First-principles data

r2SCAN run on NiSi (Pnma, No. 62), unsupported 0.77-nm-thick nanosheet with (100) faces, made, conduction along [001] at 300 K, slab of 12 atomic layers cleaved to leave Si 0.87 Å above the underlying Ni plane on each face, ordered array of 5.4 Cl adatoms per nm² on the upper face (remark: not checked against measurements) finished: G_ball/W (ΔEF = -0.2 eV) = 3.53 G₀/nm, G_ball/W (ΔEF = -0.1 eV) = 3.32 G₀/nm, G_ball/W (ΔEF = +0.1 eV) = 3.68 G₀/nm, G_ball/W (ΔEF = +0.2 eV) = 3.52 G₀/nm
r2SCAN+rVV10//rev-vdW-DF2 run on BHOC(CH3)(CHC(CH3)(O))* → BOC(CH3)(CHC(CH3)(O))* + H* on Mo(110) (remark: the same calculation in rev-vdW-DF2 missed its lab check) finished: activation energy from the adsorbed reactant = 0.28 eV
r2SCAN+rVV10 run on layered hexagonal (held flat) Al0.75Sc0.25N with Hf on 6.25% of the cation sites and compensating vacancies on 2.08% of the cation sites, stress-free, one quasi-random Al32Sc12Hf3N48 cell finished: volume per cation = 21.82 Å^3, unit-cell c/a ratio = 1.256
r2SCAN run on C (Fd-3m), interstitial S, in the lowest form on its migration path (remark: this method missed its lab check) finished: lowest eigenvalue of the elastic dipole tensor in charge state 0 (positive for lattice expansion) = 23.6 eV, intermediate principal elastic dipole component, charge 0 (sign convention: positive = expansive) = 33.6 eV, elastic dipole tensor, max. principal value (q = 0, > 0 for expansion) = 89.1 eV
PBEsol run on TiSi (Pnma, No. 62), random vacancies on the Si sublattice, concentration 6% on the silicon sublattice, 3.1 per 100 sites overall finished: minimum Si–Si nearest-neighbor distance = 2.36 Å, smallest separation between any silicon atom and its nearest titanium neighbour = 2.50 Å, minimum Ti–Ti nearest-neighbor distance = 3.07 Å
r2SCAN+rVV10 run on Y-substituted wurtzite AlN (8.33% cation-site substitution), (0001) growth plane, +1% biaxial strain, one quasi-random Al44Y4N48 simulation cell, free of domain walls (remark: not checked against measurements) finished: piezoelectric coefficient e33 = 1.90 C/m2, piezoelectric coefficient e31 = -0.60 C/m2, piezoelectric coefficient e15 = -0.27 C/m2, substrate-clamped piezoelectric coefficient (e31,f) = -1.30 C/m2
HISS + transition-state theory with a kT/h prefactor run on Ge dangling bond back-bonded to three Ge atoms near the GeO2/Ge(001) interface, 0.9 Å into the Ge from interface 1, total charge 0, reaction: Ge-H + H′2 → Ge-H′ + HH′ (remark: one path at one site in one model; not checked against measurements) finished: log10(k_forward [s⁻¹]), ZPE included, at 125 °C = -25.8, log10(k_forward [s⁻¹]), ZPE included, at 400 °C = -9.8, log10 of the ZPE-corrected reverse rate constant in s⁻¹ at 125 °C = -26.8, log10 of the ZPE-corrected reverse rate constant in s⁻¹ at 400 °C = -10.3
r2SCAN+rVV10 run on short-circuited Mo(110)/Pca2_1-Hf0.5Zr0.5O2(001)/Mo(110) heterostructure, 8 cation planes thick, ordered alloy, bcc Mo strained to fit the film, abrupt single-domain model, polarization counted from cubic fluorite, with Nb in place of all the outermost cations and 1/2 O added for each outermost cation at its top interface, polarized toward the top interface, planes counted from the interface that the polarization points away from (remark: not checked against measurements) finished: electronic density of states D(EF) in cation layer 1 = 0.087 per eV per cation, electronic density of states D(EF) in cation layer 2 = 0.0048 per eV per cation, electronic density of states D(EF) in cation layer 3 = 0.00026 per eV per cation, electronic density of states D(EF) in cation layer 4 = 2.3e-05 per eV per cation, electronic density of states D(EF) in cation layer 5 = 6.6e-05 per eV per cation, electronic density of states D(EF) in cation layer 6 = 0.00086 per eV per cation
PBE0-D3(BJ)//ωB97X-D3(BJ) run on gas-phase dissociative ionization e⁻ + CoEt(CO)3 → Co(CO)3 + C2H5⁺ + 2 e⁻ (remark: not checked against measurements; the double hybrid and the other functionals disagree) finished: thermodynamic energy threshold E_thr at 0 K = 9.81 eV
LAK on r2SCAN geometries run on amorphous oxide of Ga and Zn in the atomic ratio 2:1, Ga atom (bonded to 4 O; 3.25 Å from the defect) at interstitial H (charge -1; as a hydroxyl; nearest metals Zn at 2.6 Å, Zn at 2.6 Å, Zn at 2.6 Å, Zn at 2.7 Å and Zn at 2.7 Å) (remark: such values missed their lab check; a learned potential made the glass; metals trap two of the electrons, and in HSE06 such forms are almost never as stable as charge +1; includes a lasting rearrangement of the glass) finished: C_Q (e²qQ/h) of ⁷¹Ga = 15.9 MHz
PBEsol on rescaled r2SCAN geometries (VASP) run on Si (Fd-3m, No. 227), Al replacing Si at the coherent twin interface with (111) twin plane, -1 charge state, referenced to the corresponding site in the bulk (remark: not checked against measurements) finished: site energy ΔE in a hexagonal (ABA) stacking environment, 1.2 Å from the central plane of the planar defect = -0.023 eV, E_site at d = 2.0 Å from the fault center (cubic layer) = -0.016 eV
r2SCAN on r2SCAN+rVV10 geometries run on hydroxyl-covered (0001) face of alpha-Al2O3 bearing 15.3 bridged OH groups per square nanometre, C atom (in C7H9Ru; bonded to 2 H and 2 C) of the adsorbed product of the step O-H* + Ru(EtCp)2 → O-Ru(EtCp)* + EtCpH, surface coverage 0.73 nm⁻² (remark: the product may have lower forms) finished: ground-state QTAIM charge of C = 0.08 e, Bader charge on core-ionised C, counting the hole's positive charge = -1.08 e, Bader electrons gained by the adsorbate upon core-hole creation (overestimates the charge transfer) = 0.13
HSE06 (relaxed in HSE06) run on O-vacancy defect in a-In-Ga-Zn-O of metal composition In:Ga:Zn = 2:1:3 (atomic) (remark: a learned potential made the glass; not checked against measurements; the RPA puts such levels lower in energy; some of its traps are shallow in r2SCAN, and may ionise in a larger cell) finished: σ[ε(+2/0)] over samples, each charge at its lowest-energy site = 0.17 eV
PBE0-D3(BJ)//ωB97X-D3(BJ) run on the gas-phase dissociative ionization e⁻ + OsBr2 → OsBr⁺ + Br + 2 e⁻ (remark: not checked against measurements; includes a large, rough spin-orbit shift) finished: thermodynamic energy threshold E_thr at 0 K = 11.90 eV
r2SCAN+rVV10 run on otherwise clean Si(001)-2×1, reaction F* + H* → HF(g) (recombinative desorption) at the two atoms of one dimer (Ge-F and Ge-H), 2.36 nm² cell (remark: not checked against measurements) finished: E_rxn to fully separated products = 1.65 eV, energy change of reaction up to the adsorbed products = 1.34 eV, energy required to desorb the gaseous product = 0.30 eV
HSE06 run on N_O in low-density a-InGaZnO4 (5.24 g/cm³), average of 7 sites where the defect anion has 2 Ga and 1 Zn neighbors, Fermi level at the CBM, relative to ½N2 and ½O2 (remark: a learned potential made the glass; not checked against measurements, and a related check on crystals missed; a single hole may be bound too weakly) finished: formation energy in charge state 0 = 4.56 eV
r2SCAN+rVV10 run on pristine W(110), dicarbonyl(methylcyclopentadienyl)(nitrosyl)molybdenum adsorbed on a full inhibitor layer of (dimethylamino)trimethylsilane (bound by SiMe3(NMe2) → SiC5H14N* + ½ H2; 2.0 per nm²), less one molecule per cell,, simulation cell cross-section 1.48 nm² (remark: not checked against measurements) finished: E_ads of the molecule (negative = bound) = -6.23 eV
HISS + transition-state theory with r2SCAN prefactors run on V_O in a-Ga-Zn-O (Ga:Zn = 1:1), sample-averaged (remark: a learned potential made the glass; not checked against measurements) finished: activation energy for defect diffusion (charge +2, 100–400 °C) = 1.99 eV
r2SCAN+rVV10 run on iPrOH adsorbed on bare anatase TiO2(101), adsorbed without dissociation, 0.86/nm² finished: adsorption energy, negative when adsorption is favourable = -1.29 eV
rev-vdW-DF2 run on *CCHCHCHCHC → *CCHCHCHCC + *H on Ir(111) predosed with oxygen to 5.8 atoms nm⁻², cell cross-section 1.03 nm^2 (remark: not checked against measurements) finished: reaction energy with each species adsorbed separately = 0.40 eV
HSE06 run on β-Si3N4 (P63/m), interstitial Au, in its lowest form at each charge (remark: the supercell may bias an open shell's anisotropy; not checked against measurements) finished: defect level E(0/-1) − Ev, hydrostatic strain with ΔV/V₀ = -1.5% = 3.465 eV, defect level E(0/-1) − Ev, hydrostatic strain with ΔV/V₀ = +1.5% = 3.473 eV, CTL (0/-1) referenced to the valence band edge, -2% in-plane biaxial strain on (001) = 3.382 eV, CTL (0/-1) referenced to the valence band edge, +2% in-plane biaxial strain on (001) = 3.533 eV, ε(0/-1) − E_VBM under [100] uniaxial stress at -1% strain = 3.447 eV, ε(0/-1) − E_VBM under [100] uniaxial stress at +1% strain = 3.467 eV
ωB97M-V//ωB97X-D3(BJ) run on gaseous W(CO)5(NH3), name: amminepentacarbonyltungsten finished: ΔE_relax (cation, neutral geometry → cation geometry) = -0.25 eV, ΔE_relax (anion, neutral geometry → anion geometry) = -0.07 eV
rev-vdW-DF2 run on the reaction tmeda* → CH3N(CH3)CH2CHN(CH3)CH3* + H* on Co(0001), tmeda: tetramethylethylenediamine finished: stretched C-H bond length in the TS geometry (bond breaking) = 1.65 Å, magnitude of the TS imaginary frequency with the slab atoms held fixed = 797 cm-1, net atomic Bader charges summed over the adsorbate in the transition state = -0.05 e, zero-point energy correction to the forward activation energy = -0.21 eV
scalar-relativistic r2SCAN run on isolated O⁰–As⁰ atom pair, lowest electronic state found, unrestricted calculation finished: S² expectation value at an internuclear distance of 0.45 Å = 3.75, S² expectation value at an internuclear distance of 0.5 Å = 3.75, S² expectation value at an internuclear distance of 0.6 Å = 0.76, S² expectation value at an internuclear distance of 0.7 Å = 3.75, S² expectation value at an internuclear distance of 0.8 Å = 0.76, S² expectation value at an internuclear distance of 0.9 Å = 0.76